Computed values

PtSn2Se6 (P-3m1, #164), at 3 GPa / PBE+D3(BJ) / atomic volume 22.0 Å³ per atom
Sn4TaS10 (P-3m1, #164) / r²SCAN / calculated bandgap 0.00 eV
HgKRbO2 (I4mm, #107), -2.4% uniaxial strain along [001] / GGA-PBE / a-axis length 4.171 Å / cell length c 13.94 Å / D_calc 4.892 g/cm³ / mean nearest-neighbour distance 2.258 Å / smallest first-neighbour distance of oxygen 1.992 Å / maximum first-shell bond length around oxygen 1.995 Å
Sn8AuPd (C222, #21), +2% biaxial strain in the (001) plane, other dimensions held / GGA-PBEsol (remark: doubtful: the k-mesh, or the interpolation on it, may be too coarse) / D(E) averaged from about 0.2 eV below to about 0.2 eV above EF 0.423 states/eV per atom
Re2SSe2Te (P3m1, #156) / rSCAN (remark: doubtful: it includes the strain energy of another functional's geometry) / formation enthalpy -0.08 eV per atom
BaHg2P2 (P-3m1) / PET-OMat-S (machine-learned potential) / C44 10.45 GPa / polycrystalline Poisson's ratio ν (Hill average) 0.324 / vL (polycrystal) 3.069 km/s / polycrystalline shear wave velocity 1.566 km/s / Debye temperature from elastic constants 175.2 K
Ce2TeS (P4/mmm, #123), +1% biaxial strain in the (100) plane, other dimensions held / GGA-PBEsol (remark: doubtful) / net magnetization 0.35 μB per atom
Bi7Pt4Sb (R3, #146) / r²SCAN / D(E) averaged from about 0.4 eV below to about 0.4 eV above EF 0.336 states/eV per atom